We ran r2SCAN + SOC on RbLiBe2Cl6 in R-3 and found that its valence-band spin splitting Δv is 0.00 meV, its valence-band spin-splitting coefficient α is 0.00 eV Å, its conduction band spin-splitting energy is 0.00 meV and its conduction-band spin-splitting coefficient α is 0.00 eV Å. We ran r2SCAN + SOC on MgS in P63mc, #186 and found that its valence-band spin splitting Δv is 0.00 meV and its conduction band spin-splitting energy is 0.00 meV. We ran r2SCAN + SOC on Y2MgPtO6 in R3 and found that its valence-band spin splitting Δv is 28 meV, its valence-band spin-splitting coefficient α is 0.20 eV Å, its conduction band spin-splitting energy is 1 meV and its conduction-band spin-splitting coefficient α is 0.06 eV Å. We ran r2SCAN + SOC on ZnMoO4 in P-1 and found that its valence-band spin splitting Δv is 0.00 meV, its valence-band spin-splitting coefficient α is 0.00 eV Å, its conduction band spin-splitting energy is 0.00 meV and its conduction-band spin-splitting coefficient α is 0.00 eV Å. We ran r2SCAN + SOC on LiPaS3 in C2/m and found that its valence-band spin splitting Δv is 0.00 meV, its valence-band spin-splitting coefficient α is 0.00 eV Å, its conduction band spin-splitting energy is 0.00 meV and its conduction-band spin-splitting coefficient α is 0.00 eV Å. We ran r2SCAN + SOC on HfKNO in Pca21, #29 and found that its valence-band spin splitting Δv is 0.00 meV and its conduction band spin-splitting energy is 0.00 meV. When NaMg3(HAsO4)2(AsO4) in C2/c is calculated with r2SCAN + SOC, the valence-band spin splitting Δv is 0.00 meV, the valence-band spin-splitting coefficient α is 0.00 eV Å, the conduction band spin-splitting energy is 0.00 meV and the conduction-band spin-splitting coefficient α is 0.00 eV Å. We ran r2SCAN + SOC on Br2C6F4 in P21/c, #14 and found that its valence-band spin splitting Δv is 0.00 meV, its valence-band spin-splitting coefficient α is 0.00 eV Å, its conduction band spin-splitting energy is 0.00 meV and its conduction-band spin-splitting coefficient α is 0.00 eV Å. When Na2BePH in P21/m is calculated with r2SCAN + SOC, the valence-band spin splitting Δv is 0.00 meV, the valence-band spin-splitting coefficient α is 0.00 eV Å, the conduction band spin-splitting energy is 0.00 meV and the conduction-band spin-splitting coefficient α is 0.00 eV Å. When CuPaS5Sn2 in Cmc21, #36 is calculated with r2SCAN + SOC, the valence-band spin splitting Δv is 0.00 meV, the conduction band spin-splitting energy is 14 meV and the conduction-band spin-splitting coefficient α is 0.12 eV Å. We ran r2SCAN + SOC on C10H13NO4 in P-1, #2 and found that its valence-band spin splitting Δv is 0.00 meV, its valence-band spin-splitting coefficient α is 0.00 eV Å, its conduction band spin-splitting energy is 0.00 meV and its conduction-band spin-splitting coefficient α is 0.00 eV Å. When AlCa2O6V in P21/c, #14 is calculated with r2SCAN + SOC, the valence-band spin splitting Δv is 0.00 meV, the valence-band spin-splitting coefficient α is 0.00 eV Å, the conduction band spin-splitting energy is 0.00 meV and the conduction-band spin-splitting coefficient α is 0.00 eV Å. We ran r2SCAN + SOC on LaO6TaTi in C2, #5 and found that its valence-band spin splitting Δv is 20 meV, its conduction band spin-splitting energy is 9 meV and its conduction-band spin-splitting coefficient α is 0.07 eV Å. We ran r2SCAN + SOC on GeNaO5Ta in C2/c, #15 and found that its valence-band spin splitting Δv is 0.00 meV, its valence-band spin-splitting coefficient α is 0.00 eV Å, its conduction band spin-splitting energy is 0.00 meV and its conduction-band spin-splitting coefficient α is 0.00 eV Å. When FHfRbSe2 in P21/m, #11 is calculated with r2SCAN + SOC, the valence-band spin splitting Δv is 0.00 meV, the valence-band spin-splitting coefficient α is 0.00 eV Å, the conduction band spin-splitting energy is 0.00 meV and the conduction-band spin-splitting coefficient α is 0.00 eV Å. We ran r2SCAN + SOC on Br4Na2Zn in Pnma, #62 and found that its valence-band spin splitting Δv is 0.00 meV, its valence-band spin-splitting coefficient α is 0.00 eV Å, its conduction band spin-splitting energy is 0.00 meV and its conduction-band spin-splitting coefficient α is 0.00 eV Å. We ran r2SCAN + SOC on BaSrTe3Zn in Pnma, #62 and found that its valence-band spin splitting Δv is 0.00 meV, its valence-band spin-splitting coefficient α is 0.00 eV Å, its conduction band spin-splitting energy is 0.00 meV and its conduction-band spin-splitting coefficient α is 0.00 eV Å. We ran r2SCAN + SOC on Sc2Te3 in Fdd2, #43 and found that its valence-band spin splitting Δv is 120 meV, its valence-band spin-splitting coefficient α is 1.7 eV Å and its conduction band spin-splitting energy is 3 meV. When KCaAlH6 in P312 is calculated with r2SCAN + SOC, the valence-band spin splitting Δv is 8 meV and the conduction band spin-splitting energy is 0.00 meV. We ran r2SCAN + SOC on Ba2Sr5B4S13 in C2/c and found that its valence-band spin splitting Δv is 0.00 meV, its valence-band spin-splitting coefficient α is 0.00 eV Å, its conduction band spin-splitting energy is 0.00 meV and its conduction-band spin-splitting coefficient α is 0.00 eV Å. We ran r2SCAN + SOC on C5H8N6OS2 in P-1, #2 and found that its valence-band spin splitting Δv is 0.00 meV, its valence-band spin-splitting coefficient α is 0.00 eV Å, its conduction band spin-splitting energy is 0.00 meV and its conduction-band spin-splitting coefficient α is 0.00 eV Å. When N4Na2TiU in P2/m, #10 is calculated with r2SCAN + SOC, the valence-band spin splitting Δv is 0.00 meV, the valence-band spin-splitting coefficient α is 0.00 eV Å, the conduction band spin-splitting energy is 0.00 meV and the conduction-band spin-splitting coefficient α is 0.00 eV Å. We ran r2SCAN + SOC on AlAuS2 in Cmme, #67 and found that its valence-band spin splitting Δv is 0.00 meV, its valence-band spin-splitting coefficient α is 0.00 eV Å, its conduction band spin-splitting energy is 0.00 meV and its conduction-band spin-splitting coefficient α is 0.00 eV Å. We ran r2SCAN + SOC on K2SeBr2Cl4 in I4/mmm and found that its valence-band spin splitting Δv is 0.00 meV, its valence-band spin-splitting coefficient α is 0.00 eV Å, its conduction band spin-splitting energy is 0.00 meV and its conduction-band spin-splitting coefficient α is 0.00 eV Å.